DFT results

rhombohedral ordered Mg0.5Cd0.5Te in R3m
functional: r2SCAN+rVV10
energy per atom referenced to the Cm structure: -2.24 meV atom⁻¹

Al2PAs in P-4m2
functional: PBE+D3(BJ)
remark: doubtful: it includes the strain energy of another functional's geometry
energy per atom referenced to the Cm structure: -0.46 meV atom⁻¹

tetragonal ordered In0.5Al0.5Sb in P-4m2
functional: PET-OMAD-S+D3(BJ) (machine-learned potential)
energy per atom referenced to the Cm structure: -3.22 meV atom⁻¹

4H-SiC, started as P63mc
functional: GFN1-xTB (tight binding)
energy per atom referenced to the Cm structure: -154.2 meV atom⁻¹

CuAu-ordered Ga0.5Al0.5N in P-4m2
functional: PBEsol
energy per atom referenced to the Cm structure: 9.89 meV atom⁻¹

trigonal ordered CdSe0.5Te0.5 in P3m1
functional: PBE
remark: doubtful: it includes the strain energy of another functional's geometry
energy per atom referenced to the Cm structure: 2.60 meV atom⁻¹

trigonal ordered Mg0.5Zn0.5O in P3m1
functional: LDA (VWN)
remark: doubtful: it includes the strain energy of another functional's geometry
energy per atom referenced to the Cm structure: 1.49 meV atom⁻¹

orthorhombic TiVO4 in Pmn2_1
functional: PET-OMat-S (machine-learned potential)
energy per atom referenced to the Cm structure: 16.43 meV atom⁻¹